Simulation summary

| compound | symmetry | case | theory | remark | result |
|---|---|---|---|---|---|
| gas-phase reaction Hf(CH3)2Cp2 + cyclo[OSiH2OSiH2] → Hf(OSiH2OSiH2CH3)(CH3)Cp2 | - | second reactant: a molecular model of a siloxane ring of two Si; surface modeled: silica | ωB97M-V//ωB97X-D3(BJ) | not checked against measurements | Δ‡H at 298 K (singlet PES, referenced to separated reactants) 1.4 kJ/mol |
| zinc-blende SiGe | F-43m | C on Si's site next to a vacancy of Si, an ordered alloy, net spin 0 μB at charge 0 and 1 μB at charge -1 | DD-r2SCAN | the same atoms are lower as another defect; the spin is unsure; a lower electronic state was found; from an extrapolated curve; such barriers missed their lab check, and real ones can be far lower | classical barrier to hole trapping by the defect in charge state -1, from configuration-coordinate curves 0.05 eV |
| wurtzite AlN with B on 4.17% of the cation sites | - | stress-free, one quasi-random Al46B2N48 cell, lowest unconstrained path found for polarization reversal in 48 formula units | DFT (LDA) | not checked against measurements | switching barrier Eb 87.9 meV per formula unit |
| Si-N bond breaking by acid hydrolysis (H₃O⁺ in water, Si3N4 cluster model Si(NH₂)₂(OH)-N(SiH₃)₂) | - | microsolvated by 3 extra waters, 1 mol/L etchant, associative route, not the most favorable path found | r2SCAN-D4/SMD//B3LYP-D4 | this method missed its lab check; ωB97M-V's Si-N barriers are far below those from measured etch rates | activation free energy at 25 °C (largest rise from the reactants or any earlier minimum) 73.9 kJ/mol |
| elementary step H₂O* + Cl* → HCl* + OH* on Cu(111) | - | - | RPBE//rev-vdW-DF2 | - | barrier height from the separately adsorbed reactants 1.11 eV |
| cadmium-doped ZrO₂ in the polar Pca2_1 phase, Cd on 6.25% of cation sites with compensating V_O on 3.12% of O sites | - | zero stress, one Zr₃₀Cd₂O₆₂ SQS supercell, coherent switching, oxygen moving across the cation planes, Pbcm pathway | r2SCAN+rVV10 | this method missed its lab check; real films switch at far lower fields | intrinsic coercive field from the maximum slope of the switching path, forward 15.3 MV/cm; theoretical intrinsic coercivity from the steepest slope of the polarization-reversal path, backward 15.3 MV/cm |
| oxygen vacancy (V_O) close to the interface between amorphous HfO₂ and amorphous In₂O₃ | - | 1.0 Å into the amorphous HfO2 from interface 1, total charge 0, reaction: the O vacancy + H2 → 2 H on its cations | DFT-r2SCAN | one path at one site in one model; an end point may not be fully relaxed; may include a change elsewhere in the stack; more than one step, with one saddle converged; not checked against measurements | transition-state energy relative to the isolated neutral site and gas-phase H₂ 1.23 eV |
| Pd on Pt's site beside a vacancy of Se in free-standing monolayer 1T-PtSe2 | - | - | DFT-HSE06 | a hybrid suits the metal reservoir poorly; not checked against measurements | formation energy when neutral (from fcc Pd, fcc Pt and solid Se) 2.39 eV |
| amorphous In-Ga-Zn oxide (In:Ga:Zn = 4:1:1) | - | In atom (bonded to 5 O; 3.50 Å from the defect) at an O vacancy holding one H (charge -1; as H on metal; the missing O was bonded to 2 In, 1 Ga and 1 Zn; nearest metals Zn at 1.8 Å, In at 1.8 Å, Zn at 2.5 Å, In at 2.7 Å and In at 3.5 Å) | LAK on r2SCAN geometries | such values missed their lab check, which had only other elements; a learned potential made the glass; it may ionize in a larger cell; metals trap two of the electrons, and in HSE06 such forms are almost never as stable as charge +1 | ¹¹⁵In NMR quadrupolar coupling parameter C_Q -238 MHz |
| Mo(c-CCHCHCHCHCH)(C₆H₆)* → Mo(C₆H₆)* + c-CCHCHCHCHCH* on Mo(321) | - | - | optB88-vdW//rev-vdW-DF2 | this method puts whole depositions too far uphill | energy change of the surface reaction, each species adsorbed on its own -0.11 eV |
| Mo ad-cluster of 4 atoms on Ru(0001) | - | lowest-energy flat-lying configuration | r2SCAN+rVV10 | - | shortest intracluster Mo–Mo distance 2.36 Å; closest contact with a surface Ru atom 2.33 Å; net Bader charge of the cluster 1.34 e; cluster-projected net spin moment, Hirshfeld scheme 0.0 Bohr magnetons; energy to detach the cluster from the support with its shape held frozen (positive if bound) 15.05 eV |
| gas-phase dissociative ionization e⁻ + SbEt2 → SbEt + C2H5⁺ + 2 e⁻ | - | - | r2SCAN-D4//ωB97X-D3(BJ) | not checked against measurements | thermochemical threshold at 0 K 10.20 eV |
| hydroxylated α-Al₂O₃(0001) with 15.3 bridging OH/nm² | - | reaction O-H* + AlEt3 → O-AlEt2* + C2H6 (first ligand exchange), A = 1.37 nm² per surface cell | r2SCAN+rVV10 | not checked against measurements | E_ads of the unreacted molecule (negative = bound) -1.81 eV; ΔE_rxn from the separated reactants to the separated products -2.37 eV; reaction energy for the lowest-energy site found, between separated reactants and separated products -2.79 eV; reaction energy excluding product desorption (separated reactants to adsorbed products) -2.67 eV; desorption energy of the gaseous product 0.30 eV |
| gaseous Ru(CO)3(thf) | - | name: tricarbonyl(tetrahydrofuran)ruthenium | PBE0-D3(BJ)//ωB97X-D3(BJ) | not checked against measurements | ionisation energy (vertical) 7.45 eV; adiabatic ionization potential 6.59 eV; vertical electron affinity 0.35 eV; electron affinity E(optimized neutral) − E(optimized anion) 0.81 eV; E(neutral) − E(anion) at the anion's equilibrium geometry 1.89 eV |
| Al₇BN₈ | Cm | H substitutional on N (H_N), ordered alloy, Wyckoff position 2a, neighbors: 1 B + 3 Al, mean distance 1.83 Å | DD-RSH-CAM | - | q_max (stable charge states) 2 e |
| zinc-blende GaAs | F-43m | interstitial O, neutral, 1e20 defects/cm³ | r2SCAN + T-matrix and Boltzmann transport | this method missed its lab check; rough, as an atom is too loosely held to be harmonic; its structure depends on the supercell's size | ⟨τph-def⁻¹⟩ at 0.5 THz 0.091 ns⁻¹; ⟨τph-def⁻¹⟩ at 1 THz 0.62 ns⁻¹; ⟨τph-def⁻¹⟩ at 1.5 THz 3.1 ns⁻¹; ⟨τph-def⁻¹⟩ at 2 THz 35 ns⁻¹; ⟨τph-def⁻¹⟩ at 3 THz 36 ns⁻¹; ⟨τph-def⁻¹⟩ at 4 THz 6.0 ns⁻¹ |
| single Ca vacancy at the Ca-terminated I4/mmm-Al₄Ca(001) surface | - | unreconstructed surface, lowest-energy termination | RPBE | not checked against measurements; uses lower magnetic states in which it wasn't relaxed; this ideal face wouldn't be stable in equilibrium | E_f^eff at 300 °C (relative to stoichiometric bulk) -0.15 eV |
| the gas-phase abstraction TaF5 + SiH3 → TaF4 + SiH3F | - | - | ωB97M-V//ωB97X-D3(BJ) | - | κ_Eckart (highest TS, 100 °C) 1; κ_Eckart (highest TS, 200 °C) 1; κ_Eckart (highest TS, 300 °C) 1; κ_Eckart (highest TS, 400 °C) 1 |
| amorphous In-Zn oxide (In:Zn = 1:1) | - | O atom (bonded to 3 In; 2.79 Å from the defect) at interstitial H (charge -1; as H on metal; nearest metals In at 1.8 Å, In at 2.0 Å, In at 2.9 Å, In at 2.9 Å and In at 3.0 Å) | DFT-r2SCAN | such values missed their lab check; a learned potential made the glass; usually not the lowest form at this charge | ¹⁷O C_Q 3.69 MHz; quadrupolar asymmetry 0.70 |
| gas-phase ion-pair formation e⁻ + GaHMe2 → GaHMe⁺ + CH3⁻ + e⁻ | - | - | ωB97M-V//ωB97X-D3(BJ) | not checked against measurements | thermochemical threshold at 0 K 9.56 eV |
| interstitial O in amorphous InGaZnO4 (cooled at 270 K/ps) | - | at a site where it rests at charge 0 as a peroxide ion, with O bonded to Ga at 2.05 Å, and O bonded to Zn at 1.98 Å, In at 2.28 Å, In at 2.29 Å, Fermi level at the conduction band minimum, against ½O2 | HSE06 (relaxed in HSE06) | a learned potential made the glass; not checked against measurements, and a related check on crystals missed; one site in one model; includes a lasting rearrangement of the glass | E_form, charge state -2 -1.14 eV |
| Rh | Fm-3m | free-standing 1.21 nm thick (110) film, 9 atomic layers, with 9.8 Cl atoms/nm² adsorbed in an ordered layer on the top face, 300 K, current along [001] | RPBE on rescaled r2SCAN geometries | not checked against measurements; functionals differ widely on its moments; the adsorbed atoms are so close that they probably repel and overlap | ballistic conductance per width G/W at -0.2 eV relative to the Fermi level 17.8 G₀/nm; ballistic conductance per width G/W at -0.1 eV relative to the Fermi level 18.3 G₀/nm; ballistic conductance per width G/W at +0.1 eV relative to the Fermi level 20.8 G₀/nm; ballistic conductance per width G/W at +0.2 eV relative to the Fermi level 22.0 G₀/nm |
| one Ga atom on free-standing graphene with a divacancy whose 4 rim atoms are replaced by N and O in turn | - | where it lands | r2SCAN+rVV10 | - | net Bader charge of Ga 0.74 e; Hirshfeld spin population of Ga, N↑ − N↓ 0.00 Bohr magnetons; net spin moment 0 Bohr magnetons; closest Ga–N distance 2.29 Å; closest Ga–O distance 2.40 Å |
| bare TiN(100) | - | full inhibitor layer of pentanenitrile (bound by BuCN → C5H8N* + ½ H2), 1.78 nm² cell, 2.8 molecules per nm² | r2SCAN+rVV10 | this method missed its lab check on layers' densities and losses | mean ΔEr per molecule -1.27 eV; reaction energy for reinstating the most weakly bound molecule in the layer -1.27 eV |